Simulation summary

Compound & Symmetry & Case & observed & Functional & Remark & Result \\
\hline
Co1 Sc1 Zn1 Zr1 & P4mm & shear strain of +3% between the [001] and [100] directions & - & PBEsol & - & magnetic moment 0.12 μB per atom \\
ScGa2Al2N5 & R3m & +1% biaxial strain in the (0001) plane, other dimensions held & - & HSE12 & - & lowest optical phonon at the zone centre (negative if imaginary) 72.04 cm⁻¹ \\
TaPt2S3Se3 & P3m1 & - & - & rVV10 & - & density of states within about 0.2 eV of the Fermi level 0.281 states/eV per atom; shear modulus (Hill average) 26.82 GPa; Young's modulus (Hill average) 67.60 GPa; elastic constant C11 144.7 GPa; elastic constant C12 45.08 GPa; elastic constant C13 25.61 GPa \\
Ca1 P2 Ru2 & I4/mmm & - & - & r2SCAN & - & density of states within about 0.2 eV of the Fermi level 0.256 states/eV per atom \\
Cu2 Ga1 O4 Sc1 & P-3m1 & - & - & r2SCAN & without LO-TO splitting & highest zone-center phonon 753 cm⁻¹ \\
ordered CdSe0.8Te0.2 & R3m & - & - & r2SCAN & - & volume 30.1 Å³ per atom \\
Mg1 Rh2 W1 & P4/mmm & - & - & r2SCAN & - & volume 14.8 Å³ per atom \\
ordered Zr0.25Ti0.75N & I4/mmm & - & - & HSE06 & - & computed band gap 0.00 eV \\
B4 Ni1 W3 & Cm & - & - & r2SCAN & - & shortest distance from W to its first shell of neighbours 2.269 Å; longest distance from W to its first shell of neighbours 2.403 Å \\
CdZn5SSe5 & Cm & - & - & HSE06 & - & computed smallest direct gap 2.389 eV \\
Mo3 S6 Te2 Ti1 & P3m1 & +1.5% (0001) biaxial strain & - & HSE06+D3(BJ) & - & computed band gap 0.00 eV \\
post-perovskite MgSiO3 & - & under uniaxial strain of -2% in the [010] direction & unstrained MgSiO3 (pyroxene): density 3.21 g/cm³ (298 K, magnesium end-member) & r2SCAN & - & lattice constant a 2.687 Å; lattice constant b 8.898 Å; lattice constant c 6.680 Å; density 4.175 g/cm³; mean distance to the nearest neighbour 1.839 Å; shortest distance from Mg to its first shell of neighbours 2.012 Å \\